{"compound": "aqueous conversion of [Ti(C2O4)(OH)3(H2O)]⁻ (distorted octahedral, singlet, ligand bound by 2 carboxyl O) to [Ti(C2O4)(OH)3]⁻ (trigonal bipyramidal, singlet, ligand bound by 2 carboxyl O)", "system": "balanced by liquid water; ligand, in any protonation state: oxalate", "method": "PBE0-D3(BJ)/SMD//B3LYP-D4 with no outer waters", "remark": "not checked against measurements", "standard Gibbs free energy change at 25 °C [kJ mol⁻¹]": -0.7}
{"compound": "aqueous conversion of [Co(C6H4O2)2]²⁻ (distorted tetrahedral, quartet, ligand bound by 4 phenolic O) to [Co(C6H4O2)2(H2O)]²⁻ (trigonal bipyramidal, quartet, ligand bound by 4 phenolic O)", "system": "balanced by liquid water; ligand, in any protonation state: catecholate", "method": "PBE0-D3(BJ)/SMD//B3LYP-D4 with no outer waters", "remark": "not checked against measurements", "standard Gibbs free energy change at 25 °C [kJ mol⁻¹]": 21.3}
{"compound": "aqueous conversion of [Bi(OH)3] (trigonal pyramidal, singlet) to [Bi(OH)3(H2O)] (seesaw, singlet)", "system": "stoichiometry completed with H₂O(l)", "method": "LC-ωPBE-D3(BJ)/SMD//B3LYP-D4 with no outer waters", "remark": "not checked against measurements", "standard Gibbs free energy change at 25 °C [kJ mol⁻¹]": 11.0}
{"compound": "aqueous conversion of [CaF(H2O)7]⁺ (dodecahedral, singlet) to [CaF(H2O)5]⁺ (octahedral, singlet)", "system": "stoichiometry completed with H₂O(l)", "method": "PBE0-D3(BJ)/SMD//B3LYP-D4 with no outer waters", "remark": "not checked against measurements", "standard Gibbs free energy change at 25 °C [kJ mol⁻¹]": -7.8}
{"compound": "aqueous conversion of [Y(C6H4O2)(H2O)6]⁺ (square antiprismatic, singlet, ligand bound by 2 phenolic O) to [Y(C6H4O2)(H2O)6]⁺ (dodecahedral, singlet, ligand bound by 2 phenolic O)", "system": "ligand, in any protonation state: catecholate", "method": "ωB97M-V/SMD//B3LYP-D4 with 12 explicit outer waters and a learned potential's vibrations", "remark": "not checked against measurements; unsure by about 10 kJ/mol", "standard Gibbs free energy change at 25 °C [kJ mol⁻¹]": 2.0}
{"compound": "aqueous conversion of [Zn(C6H4O2)(OH)(H2O)]⁻ (distorted tetrahedral, singlet, ligand bound by 2 phenolic O) to [Zn(C6H4O2)(OH)]⁻ (trigonal planar, singlet, ligand bound by 2 phenolic O)", "system": "balanced by liquid water; ligand, in any protonation state: catecholate", "method": "LC-ωPBE-D3(BJ)/SMD//B3LYP-D4 with no outer waters", "remark": "not checked against measurements", "standard Gibbs free energy change at 25 °C [kJ mol⁻¹]": 9.1}
{"compound": "the aqueous conversion of [TiF(OH)(H2O)4]²⁺ (octahedral, singlet) to [TiF(OH)(H2O)5]²⁺ (pentagonal bipyramidal, singlet)", "system": "balanced by liquid water", "method": "ωB97M-V/SMD//B3LYP-D4 with no outer waters", "remark": "not checked against measurements", "standard Gibbs free energy change at 25 °C [kJ mol⁻¹]": 31.4}
{"compound": "aqueous conversion of [CeF3(H2O)3] (distorted octahedral, doublet) to [CeF3(H2O)4] (pentagonal bipyramidal, doublet)", "system": "stoichiometry completed with H₂O(l)", "method": "r2SCAN-D4/SMD//B3LYP-D4 with no outer waters", "remark": "not checked against measurements; Ce's f orbital was held fixed, which can move it by several kJ/mol", "standard Gibbs free energy change at 25 °C [kJ mol⁻¹]": 1.9}
{"compound": "aqueous conversion of [Ru(C7H3NO4)(H2O)3]⁺ (distorted octahedral, doublet, ligand bound by 2 carboxyl O and 1 ring N) to [Ru(C7H4NO4)(OH)(H2O)3]⁺ (octahedral, doublet, ligand bound by 1 carboxyl O and 1 ring N, protonated at carboxyl O)", "system": "balanced by liquid water; ligand, in any protonation state: dipicolinate", "method": "ωB97M-V/SMD//B3LYP-D4 with no outer waters", "remark": "not checked against measurements", "standard Gibbs free energy change at 25 °C [kJ mol⁻¹]": 29.2}
{"compound": "the aqueous conversion of [TeF4(H2O)] (square pyramidal, singlet) to [TeF4(H2O)2] (octahedral, singlet)", "system": "balanced by liquid water", "method": "ωB97M-V/SMD//B3LYP-D4 with 12 explicit outer waters and a learned potential's vibrations", "remark": "not checked against measurements; unsure by about 10 kJ/mol", "standard Gibbs free energy change at 25 °C [kJ mol⁻¹]": 33.0}
{"compound": "reaction [SnCl(OH)3(H2O)2] (distorted octahedral, S = 0) → [SnCl(OH)3(H2O)] (trigonal bipyramidal, S = 0) in water", "system": "stoichiometry completed with H₂O(l)", "method": "PBE0-D3(BJ)/SMD//B3LYP-D4 with no outer waters", "remark": "not checked against measurements", "standard Gibbs free energy change at 25 °C [kJ mol⁻¹]": -0.6}
{"compound": "the aqueous conversion of [Zr(C2H4NO2)2(OH)2(H2O)] (capped octahedral, singlet, ligand bound by 2 amine N and 2 carboxyl O) to [Zr(C2H4NO2)(C2H5NO2)(OH)3] (octahedral, singlet, ligand bound by 1 amine N and 2 carboxyl O, protonated at amine N)", "system": "balanced by liquid water; ligand, in any protonation state: glycinate", "method": "ωB97M-V/SMD//B3LYP-D4 with no outer waters", "remark": "not checked against measurements", "standard Gibbs free energy change at 25 °C [kJ mol⁻¹]": 5.2}
{"compound": "aqueous conversion of [Ag(C3H4N2)(OH)] (linear, singlet, ligand bound by 1 ring N, protonated at ring N) to [Ag(C3H3N2)(H2O)] (linear, singlet, ligand bound by 1 ring N)", "system": "balanced by liquid water; ligand, in any protonation state: pyrazole", "method": "r2SCAN-D4/SMD//B3LYP-D4 with no outer waters", "remark": "not checked against measurements", "standard Gibbs free energy change at 25 °C [kJ mol⁻¹]": 14.3}
{"compound": "aqueous conversion of [Bi(H2PO4)(OH)(H2O)4]⁺ (pentagonal pyramidal, singlet, ligand bound by 1 phosphoryl O, protonated at phosphoryl O ×2) to [Bi(H2PO4)(OH)(H2O)3]⁺ (square pyramidal, singlet, ligand bound by 1 phosphoryl O, protonated at phosphoryl O ×2)", "system": "balanced by liquid water; ligand, in any protonation state: phosphate", "method": "r2SCAN-D4/SMD//B3LYP-D4 with no outer waters", "remark": "not checked against measurements", "standard Gibbs free energy change at 25 °C [kJ mol⁻¹]": 1.0}
{"compound": "aqueous conversion of [Ti(H3SiO4)(OH)3(H2O)2] (distorted octahedral, singlet, ligand bound by 1 O, protonated at O ×3) to [Ti(H3SiO4)(OH)3(H2O)] (trigonal bipyramidal, singlet, ligand bound by 1 O, protonated at O ×3)", "system": "balanced by liquid water; ligand, in any protonation state: silicate", "method": "r2SCAN-D4/SMD//B3LYP-D4 with no outer waters", "remark": "not checked against measurements", "standard Gibbs free energy change at 25 °C [kJ mol⁻¹]": -2.2}
{"compound": "aqueous conversion of [CoF3(H2O)3] (octahedral, singlet) to [CoF3(H2O)2] (trigonal bipyramidal, quintet)", "system": "stoichiometry completed with H₂O(l)", "method": "r2SCAN-D4/SMD//B3LYP-D4 with no outer waters", "remark": "not checked against measurements", "standard Gibbs free energy change at 25 °C [kJ mol⁻¹]": -5.6}
{"compound": "aqueous conversion of [NiF4(H2O)2]²⁻ (distorted octahedral, triplet) to [NiF4]²⁻ (tetrahedral, triplet)", "system": "stoichiometry completed with H₂O(l)", "method": "r2SCAN-D4/SMD//B3LYP-D4 with no outer waters", "remark": "not checked against measurements; a species may have a lower form", "standard Gibbs free energy change at 25 °C [kJ mol⁻¹]": 19.9}
{"compound": "the aqueous conversion of [MoO3(H3SiO4)2(H2O)]²⁻ (octahedral, singlet, ligand bound by 2 O, protonated at O ×6) to [MoO3(H3SiO4)2]²⁻ (trigonal bipyramidal, singlet, ligand bound by 2 O, protonated at O ×6)", "system": "balanced by liquid water; ligand, in any protonation state: silicate", "method": "ωB97M-V/SMD//B3LYP-D4 with 12 explicit outer waters and a learned potential's vibrations", "remark": "not checked against measurements; unsure by about 10 kJ/mol", "standard Gibbs free energy change at 25 °C [kJ mol⁻¹]": 29.0}
{"compound": "aqueous conversion of [Sn(H2O)6]⁴⁺ (octahedral, singlet) to [Sn(H2O)7]⁴⁺ (capped trigonal prismatic, singlet)", "system": "stoichiometry completed with H₂O(l)", "method": "LC-ωPBE-D3(BJ)/SMD//B3LYP-D4 with no outer waters", "remark": "not checked against measurements", "standard Gibbs free energy change at 25 °C [kJ mol⁻¹]": 16.9}
{"compound": "aqueous conversion of [Zn(C2H4NO2)(H2O)4]⁺ (octahedral, singlet, ligand bound by 1 amine N and 1 carboxyl O) to [Zn(C2H4NO2)(H2O)2]⁺ (tetrahedral, singlet, ligand bound by 1 amine N and 1 carboxyl O)", "system": "balanced by liquid water; ligand, in any protonation state: glycinate", "method": "ωB97M-V/SMD//B3LYP-D4 with no outer waters", "remark": "not checked against measurements", "standard Gibbs free energy change at 25 °C [kJ mol⁻¹]": 18.8}
{"compound": "aqueous conversion of [Zr(NH2O)(OH)(H2O)5]²⁺ (distorted dodecahedral, singlet, ligand bound by 1 O on N and 1 amine N) to [Zr(NH2O)(OH)(H2O)4]²⁺ (pentagonal bipyramidal, singlet, ligand bound by 1 O on N and 1 amine N)", "system": "balanced by liquid water; ligand, in any protonation state: hydroxylamine", "method": "ωB97M-V/SMD//B3LYP-D4 with no outer waters", "remark": "not checked against measurements", "standard Gibbs free energy change at 25 °C [kJ mol⁻¹]": -6.0}
{"compound": "aqueous conversion of [Sn(C3H4N2)(OH)(H2O)2]⁺ (distorted seesaw, singlet, ligand bound by 1 ring N, protonated at ring N) to [Sn(C3H4N2)(OH)(H2O)]⁺ (trigonal pyramidal, singlet, ligand bound by 1 ring N, protonated at ring N)", "system": "balanced by liquid water; ligand, in any protonation state: pyrazole", "method": "r2SCAN-D4/SMD//B3LYP-D4 with no outer waters", "remark": "not checked against measurements", "standard Gibbs free energy change at 25 °C [kJ mol⁻¹]": -3.0}
{"compound": "the aqueous conversion of [La(SO4)(H2O)7]⁺ (capped square antiprismatic, singlet, ligand bound by 2 sulfuryl O) to [La(SO4)(H2O)8]⁺ (capped square antiprismatic, singlet, ligand bound by 1 sulfuryl O)", "system": "balanced by liquid water; ligand, in any protonation state: sulfate", "method": "PBE0-D3(BJ)/SMD//B3LYP-D4 with no outer waters", "remark": "not checked against measurements", "standard Gibbs free energy change at 25 °C [kJ mol⁻¹]": 12.7}
{"compound": "aqueous conversion of [Cu(C2H3N3)2(H2O)3]²⁺ (square pyramidal, doublet, ligand bound by 2 ring N, protonated at ring N ×2) to [Cu(C2H3N3)2(H2O)4]²⁺ (octahedral, doublet, ligand bound by 2 ring N, protonated at ring N ×2)", "system": "balanced by liquid water; ligand, in any protonation state: 1,2,4-triazole", "method": "r2SCAN-D4/SMD//B3LYP-D4 with no outer waters", "remark": "not checked against measurements", "standard Gibbs free energy change at 25 °C [kJ mol⁻¹]": 6.9}
{"compound": "aqueous conversion of [Ga(C4H4O4)(H2O)5]⁺ (octahedral, singlet, ligand bound by 1 carboxyl O) to [Ga(C4H5O4)(OH)(H2O)4]⁺ (octahedral, singlet, ligand bound by 1 carboxyl O, protonated at carboxyl O)", "system": "balanced by liquid water; ligand, in any protonation state: succinate", "method": "LC-ωPBE-D3(BJ)/SMD//B3LYP-D4 with no outer waters", "remark": "not checked against measurements", "standard Gibbs free energy change at 25 °C [kJ mol⁻¹]": -8.7}
{"compound": "aqueous conversion of [Mn(C2O4)(H2O)4] (octahedral, sextet, ligand bound by 2 carboxyl O) to [Mn(C2O4)(H2O)3] (trigonal bipyramidal, sextet, ligand bound by 2 carboxyl O)", "system": "balanced by liquid water; ligand, in any protonation state: oxalate", "method": "LC-ωPBE-D3(BJ)/SMD//B3LYP-D4 with no outer waters", "remark": "not checked against measurements", "standard Gibbs free energy change at 25 °C [kJ mol⁻¹]": 7.5}
{"compound": "aqueous conversion of [Ti(C9H6NO)(OH)3(H2O)] (distorted octahedral, singlet, ligand bound by 1 phenolic O and 1 ring N) to [Ti(C9H6NO)(OH)3] (trigonal bipyramidal, singlet, ligand bound by 1 phenolic O and 1 ring N)", "system": "balanced by liquid water; ligand, in any protonation state: 8-hydroxyquinolinate", "method": "r2SCAN-D4/SMD//B3LYP-D4 with no outer waters", "remark": "not checked against measurements", "standard Gibbs free energy change at 25 °C [kJ mol⁻¹]": 3.3}
{"compound": "aqueous conversion of [SnCl2(H2O)2] (seesaw, singlet) to [SnCl2(H2O)] (trigonal pyramidal, singlet)", "system": "stoichiometry completed with H₂O(l)", "method": "LC-ωPBE-D3(BJ)/SMD//B3LYP-D4 with no outer waters", "remark": "not checked against measurements", "standard Gibbs free energy change at 25 °C [kJ mol⁻¹]": -5.4}
{"compound": "the aqueous conversion of [Cu(C2H7O7P2)(H2O)4]⁺ (octahedral, doublet, ligand bound by 1 alcohol OH and 1 phosphoryl O, protonated at coordinated alcohol O and phosphoryl O ×3) to [Cu(C2H7O7P2)(H2O)3]⁺ (square pyramidal, doublet, ligand bound by 2 phosphoryl O, protonated at alcohol O and phosphoryl O ×3)", "system": "balanced by liquid water; ligand, in any protonation state: 1-hydroxyethane-1,1-diphosphonate", "method": "PBE0-D3(BJ)/SMD//B3LYP-D4 with no outer waters", "remark": "not checked against measurements", "standard Gibbs free energy change at 25 °C [kJ mol⁻¹]": 3.5}
{"compound": "aqueous conversion of [Hf(SO4)(OH)2(H2O)3] (distorted octahedral, singlet, ligand bound by 1 sulfuryl O) to [Hf(SO4)(OH)2(H2O)2] (octahedral, singlet, ligand bound by 2 sulfuryl O)", "system": "balanced by liquid water; ligand, in any protonation state: sulfate", "method": "ωB97M-V/SMD//B3LYP-D4 with no outer waters", "remark": "not checked against measurements", "standard Gibbs free energy change at 25 °C [kJ mol⁻¹]": 5.3}
{"compound": "aqueous conversion of [TaO(C2H4NO2)2(OH)(H2O)] (distorted pentagonal bipyramidal, singlet, ligand bound by 2 amine N and 2 carboxyl O) to [TaO(C2H4NO2)2(OH)] (octahedral, singlet, ligand bound by 2 amine N and 2 carboxyl O)", "system": "balanced by liquid water; ligand, in any protonation state: glycinate", "method": "PBE0-D3(BJ)/SMD//B3LYP-D4 with no outer waters", "remark": "not checked against measurements", "standard Gibbs free energy change at 25 °C [kJ mol⁻¹]": 7.6}
{"compound": "aqueous conversion of [Sr(C3H2O4)(H2O)6] (square antiprismatic, singlet, ligand bound by 2 carboxyl O) to [Sr(C3H2O4)(H2O)7] (dodecahedral, singlet, ligand bound by 1 carboxyl O)", "system": "balanced by liquid water; ligand, in any protonation state: malonate", "method": "ωB97M-V/SMD//B3LYP-D4 with 12 explicit outer waters and a learned potential's vibrations", "remark": "not checked against measurements; unsure by about 10 kJ/mol", "standard Gibbs free energy change at 25 °C [kJ mol⁻¹]": 3.0}